Calculated properties

Task: estimate the HSE06 hybrid DFT result for the aluminum-zirconium pair (Al$_{\mathrm{Si}}$–Zr$_{\mathrm{Si}}$) in α-quartz SiO$_{2}$ [P3$_{2}$21, trigonal] (remark: shallow levels aren't counted).
Answer: lower limit of the stable charge-state range -1 e